First-principles data

Q: What does r²SCAN+rVV10 give for Zr(CN2)2 [C2/m]?
A: The ρ is 3.19 g cm⁻³, the formation energy with respect to competing phases is 143 meV per atom and the cohesion energy is 6.33 eV per atom.

Task: estimate the r²SCAN result for CaGeF [R-3m].
Answer: ρ 3.92 g cm⁻³ and cohesion energy 4.65 eV per atom

Task: estimate the r²SCAN result for AgCd4P3 [P4/mmm].
Answer: ρ 4.96 g cm⁻³ and cohesion energy 2.18 eV per atom

Task: estimate the r²SCAN+rVV10 result for BaAl2 [Fd-3m].
Answer: ρ 4.18 g cm⁻³, formation energy with respect to competing phases 48 meV per atom, cohesion energy 3.50 eV per atom and DOS(E_F) 0.52 per eV per atom

Q: What does r²SCAN give for YPt2Be2C [I4/mmm]?
A: The ρ is 9.99 g cm⁻³, the formation energy with respect to competing phases is 187 meV per atom, the cohesion energy is 5.75 eV per atom and the DOS(E_F) is 0.20 per eV per atom.

Task: estimate the GGA-PBEsol result for Cd8Si25C25 [P3m1].
Answer: ρ 4.63 g cm⁻³ and DOS(E_F) 0.04 per eV per atom

Q: What does r²SCAN give for AlVO4 (aluminum orthovanadate) [Cmcm]?
A: The ρ is 3.65 g cm⁻³, the formation energy with respect to competing phases is 21 meV per atom and the cohesion energy is 6.11 eV per atom.

Q: What does r²SCAN give for LaHSe [P-6m2]?
A: The ρ is 6.07 g cm⁻³, the formation energy with respect to competing phases is 18 meV per atom and the cohesion energy is 4.67 eV per atom.

Task: estimate the r²SCAN result for Na5SnSb [R3m].
Answer: ρ 3.16 g cm⁻³, cohesion energy 1.92 eV per atom and DOS(E_F) 0.313 per eV per atom

Task: estimate the GGA-PBEsol result for PaAu2Al2 [I4/mmm].
Answer: ρ 11.72 g cm⁻³ and DOS(E_F) 0.61 per eV per atom

Q: What does r²SCAN give for TiBeB4 [Immm]?
A: The ρ is 3.41 g cm⁻³, the formation energy with respect to competing phases is 243 meV per atom, the cohesion energy is 5.89 eV per atom and the DOS(E_F) is 0.23 per eV per atom.

Q: What does r²SCAN+rVV10 give for LiI (lithium iodide) [Fm-3m]?
A: The ρ is 4.19 g cm⁻³ and the cohesion energy is 2.90 eV per atom.
As measured, LiI (Fm-3m) has a density of 4.06 g/cm³ (298 K) and a cohesive energy of 2.77 eV per atom (NaCl structure).

Q: What does r²SCAN give for PrPdCd4 [Cmmm]?
A: The ρ is 8.59 g cm⁻³ and the DOS(E_F) is 0.50 per eV per atom.

Q: What does r²SCAN give for Li2CeBr4Cl2 [C2/m]?
A: The ρ is 3.50 g cm⁻³, the formation energy with respect to competing phases is 32 meV per atom and the cohesion energy is 3.55 eV per atom.

Task: estimate the r²SCAN+rVV10 result for vacancy-ordered double perovskite cesium hexachlorohafnate.
Answer: ρ 4.00 g cm⁻³, formation energy with respect to competing phases -76 meV per atom and cohesion energy 4.20 eV per atom
Experimentally, it has a density of 3.9 g/cm³ (single crystal).

Task: estimate the r²SCAN+rVV10 result for BaCd2Pb2 [I4/mmm].
Answer: ρ 8.39 g cm⁻³, cohesion energy 2.64 eV per atom and DOS(E_F) 0.419 per eV per atom

Task: estimate the r²SCAN result for WO3 (tungstic oxide) [P31m].
Answer: ρ 6.36 g cm⁻³, formation energy with respect to competing phases 13 meV per atom and cohesion energy 6.42 eV per atom
Experimentally, WO3 (P21/c) has a density of 7.16 g/cm³ (specific gravity) and a cohesive energy of 2439.8 kJ/mol (standard enthalpy of atomisation at 298 K).

Q: What does r²SCAN+rVV10 give for CaSc2I6 [P312]?
A: The ρ is 4.49 g cm⁻³ and the cohesion energy is 3.58 eV per atom.

Q: What does r²SCAN give for CaLa3Zn4Te2 [R-3m]?
A: The ρ is 5.88 g cm⁻³, the formation energy with respect to competing phases is 26 meV per atom, the cohesion energy is 3.40 eV per atom and the DOS(E_F) is 0.37 per eV per atom.

Q: What does r²SCAN give for Ir2CoAl [Fm-3m]?
A: The ρ is 14.81 g cm⁻³, the cohesion energy is 6.08 eV per atom and the DOS(E_F) is 1.215 per eV per atom.

Task: estimate the r²SCAN result for SrCa2Pt [Cmcm].
Answer: ρ 4.57 g cm⁻³, formation energy with respect to competing phases 32 meV per atom, cohesion energy 3.52 eV per atom and DOS(E_F) 0.43 per eV per atom

Task: estimate the r²SCAN result for Ba2SrSn2O7 [I4/mmm].
Answer: ρ 6.52 g cm⁻³, formation energy with respect to competing phases 15 meV per atom and cohesion energy 5.23 eV per atom

Q: What does r²SCAN give for Cd2ZnO3 [Cmc21]?
A: The ρ is 6.42 g cm⁻³, the formation energy with respect to competing phases is 52 meV per atom and the cohesion energy is 3.35 eV per atom.

Q: What does GGA-PBEsol give for Ti4CuInC2 [P-6m2]?
A: The ρ is 5.99 g cm⁻³ and the DOS(E_F) is 0.91 per eV per atom.

Task: estimate the r²SCAN result for Hf5H3 [R-3m].
Answer: ρ 12.60 g cm⁻³, formation energy with respect to competing phases 50 meV per atom, cohesion energy 5.14 eV per atom and DOS(E_F) 0.42 per eV per atom

Q: What does optB86b-vdW give for NH4(Cl2)2Cl [I-42m]?
A: The ρ is 1.69 g cm⁻³ and the formation energy with respect to competing phases is 82 meV per atom.

Task: estimate the r²SCAN+rVV10 result for Zr2N2Se [P63/mmc].
Answer: ρ 6.31 g cm⁻³ and formation energy with respect to competing phases -161 meV per atom

Q: What does r²SCAN give for PtZnGa [F-43m]?
A: The ρ is 10.61 g cm⁻³, the formation energy with respect to competing phases is 35 meV per atom, the cohesion energy is 3.87 eV per atom and the DOS(E_F) is 0.37 per eV per atom.

Task: estimate the r²SCAN+U result for NaAgCo2O4 [P-6m2].
Answer: ρ 6.41 g cm⁻³ and formation energy with respect to competing phases 6 meV per atom

Q: What does r²SCAN give for MgAu3 [P63/mmc]?
A: The ρ is 14.76 g cm⁻³, the formation energy with respect to competing phases is 6 meV per atom, the cohesion energy is 3.40 eV per atom and the DOS(E_F) is 0.26 per eV per atom.

Q: What does r²SCAN+rVV10 give for I-copper tungsten selenide?
A: The ρ is 6.33 g cm⁻³ and the cohesion energy is 4.29 eV per atom.

Q: What does GGA-PBEsol give for HfTiInC [P63mc]?
A: The ρ is 9.18 g cm⁻³ and the DOS(E_F) is 0.27 per eV per atom.